First-principles data

With DFT-PBEsol, we obtain for BCo$_2$Ni$_2$Y (space group C222, orthorhombic) a density of 7.845 g/cm³, a mean distance to the nearest neighbour of 2.215 Å, a lattice constant a of 4.899 Å, a lattice constant b of 8.463 Å, a lattice constant c of 6.840 Å and a mean distance from Ni to its 2 nearest neighbours of 2.224 Å.
Calculations on Br$_4$Cs$_4$HfI$_8$Zr (space group C2/m, monoclinic) with DFT-PBEsol yield a density of 4.882 g/cm³, a mean distance to the nearest neighbour of 3.014 Å, a lattice constant a of 13.70 Å, a lattice constant b of 8.121 Å, a lattice constant c of 13.69 Å and a β of the conventional cell of 107.4 °.
Calculations on CSi$_7$ (space group P-43m, cubic) with DFT-PBEsol yield a density of 2.512 g/cm³, a mean distance to the nearest neighbour of 2.124 Å, a lattice constant a of 5.167 Å, a mean distance from Si to its 4 nearest neighbours of 2.280 Å and a mean distance from C to its 4 nearest neighbours of 2.004 Å.
With DFT-PBEsol, we obtain for NbC (niobium(IV) carbide) (space group I4/mmm, tetragonal) a density of 7.919 g/cm³, a mean distance to the nearest neighbour of 2.223 Å and a mean distance from Nb to its 6 nearest neighbours of 2.224 Å. When NbC (fcc, Fm-3m) is measured, the density is 7.8 g/cm³ (pyrolytic deposit).
With DFT-PBEsol, we obtain for MgGeO$_3$ (magnesium metagermanate) (space group C2/m, monoclinic) a density of 4.748 g/cm³, a mean distance to the nearest neighbour of 1.869 Å, a lattice constant a of 11.04 Å, a lattice constant b of 2.948 Å, a lattice constant c of 6.457 Å and a β of the conventional cell of 105.3 °. In experiments on MgGeO3 (ilmenite, R-3), the density is 4.97 g/cm³.
With DFT-PBEsol, we obtain for CdPdSc$_2$Zn$_2$ (space group Amm2, orthorhombic) a density of 7.003 g/cm³, a mean distance to the nearest neighbour of 2.702 Å, a lattice constant a of 8.652 Å, a lattice constant b of 5.358 Å, a lattice constant c of 8.992 Å and a mean distance from Pd to its 12 nearest neighbours of 2.872 Å.
With DFT-PBEsol, we obtain for Al$_2$As$_4$GaIn$_3$P$_2$ (space group P1, triclinic) a density of 4.712 g/cm³, a mean distance to the nearest neighbour of 2.449 Å, a lattice constant a of 7.094 Å, a lattice constant b of 7.095 Å, a lattice constant c of 7.107 Å and a mean distance from In to its 4 nearest neighbours of 2.595 Å.
With DFT-PBEsol, we obtain for NaO$_4$Ti$_2$ (space group Fd-3m, cubic) a density of 3.797 g/cm³, a mean distance to the nearest neighbour of 2.026 Å, a lattice constant a of 8.615 Å and a mean distance from Na to its 4 nearest neighbours of 2.141 Å.
Calculations on In2AlGaS6 (space group R3) with DFT-PBE yield a density of 4.232 g/cm³, a mean distance to the nearest neighbour of 2.441 Å, a lattice constant a of 6.408 Å, a lattice constant c of 17.17 Å, a mean distance from Ga to its 6 nearest neighbours of 2.536 Å and a mean distance from Al to its 6 nearest neighbours of 2.464 Å.
With DFT-PBE, we obtain for GeSi$_4$Sn$_3$ (space group P-43m, cubic) a density of 4.261 g/cm³, a mean distance to the nearest neighbour of 2.529 Å, a lattice constant a of 5.952 Å, a mean distance from Sn to its 4 nearest neighbours of 2.612 Å and a mean distance from Ge to its 4 nearest neighbours of 2.479 Å.
With DFT-PBEsol, we obtain for PtSSe (space group P2$_1$/c, monoclinic) a density of 7.857 g/cm³, a mean distance to the nearest neighbour of 2.291 Å, a lattice constant a of 5.640 Å, a lattice constant b of 8.295 Å, a lattice constant c of 5.533 Å and a β of the conventional cell of 90.87 °.
With DFT-PBE, we obtain for Cu$_3$Ir$_3$Ni$_2$Pt (space group P31m, trigonal) a density of 15.04 g/cm³, a mean distance to the nearest neighbour of 2.600 Å, a lattice constant a of 4.626 Å, a lattice constant c of 6.431 Å, a mean distance from Ni to its 12 nearest neighbours of 2.645 Å and a mean distance from Pt to its 12 nearest neighbours of 2.656 Å.
With DFT-r2SCAN, we obtain for GeCSi6 (space group Cm) a density of 2.906 g/cm³, a mean distance to the nearest neighbour of 2.147 Å, a lattice constant a of 12.85 Å, a lattice constant b of 3.662 Å, a lattice constant c of 6.180 Å and a β of the conventional cell of 95.68 °.
With DFT-PBEsol, we obtain for D03-ordered CoFe$_3$ a density of 8.561 g/cm³, a mean distance to the nearest neighbour of 2.425 Å, a lattice constant a of 5.601 Å, a mean distance from Fe to its 8 nearest neighbours of 2.425 Å and a mean distance from Co to its 8 nearest neighbours of 2.425 Å.
Calculations on Mg4Sn2SiGeN8 (space group P1) with DFT-PBEsol yield a density of 4.531 g/cm³, a mean distance to the nearest neighbour of 1.928 Å, a lattice constant a of 5.284 Å, a lattice constant b of 5.621 Å, a lattice constant c of 6.754 Å and a mean distance from Ge to its 4 nearest neighbours of 1.890 Å.
Calculations on CaO$_6$SrTi$_2$ (space group I-42m, tetragonal) with DFT-PBEsol yield a density of 4.634 g/cm³, a mean distance to the nearest neighbour of 2.059 Å, a lattice constant a of 5.413 Å, a lattice constant c of 7.814 Å, a mean distance from Sr to its 12 nearest neighbours of 2.737 Å and a mean distance from Ca to its 12 nearest neighbours of 2.730 Å.